Calculated properties

[HSE06 hybrid DFT] WCo5 (P-62m, no. 189) (remark: doubtful): formation energy = 0.12 eV per atom
[DFT (PBEsol)] MgCd3SeTe3 (Pmm2, no. 25), uniaxial strain ε = +1% along [010]: volume = 32.3 Å³ per atom
[DFT (PBEsol)] Ba4PI5 (C2/m, no. 12): mean electronic relative permittivity = 4.311, long-wavelength refractive index (mean over directions) = 2.076
[HSE06 hybrid DFT] CdSnPAs (R3m) (remark: without LO-TO splitting): highest zone-center phonon frequency = 336 cm⁻¹
[MACE-MPA-0 (machine-learned potential)] cesium tin tribromide (I4/mcm, no. 140): formation energy = -1.39 eV per atom
[PET-MAD-S 1.6+D3(BJ) (machine-learned potential)] Sn2STeSe2 (Cm, no. 8) (remark: doubtful: it relaxed to a cell whose proportions differ from the given one's by over 8%): volume = 34.0 Å³ per atom
[MACE-MPA-0 (machine-learned potential)] Ca2LaO3 (P-3m1, no. 164): volume = 15.4 Å³ per atom
[optB88-vdW] Cs2CaTeS (Ima2, no. 46) (remark: doubtful: the cell and its end members may not have kept one structure): energy of mixing from Cs2CaTe2 and Cs2CaS2 in the Ibam structure = 10.93 meV/atom